Crystal	Case	Theory	Shortest nonbonded distance from adsorbate Si to surface Cl [Å]	Largest change in Si-H bond length on adsorption [Å]
SiH4 adsorbed on low-cristobalite SiO2(101) with a surface Cl density of 4.9 nm⁻²	molecular adsorption, coverage 0.61 nm⁻²	r2SCAN+rVV10	3.63	0.001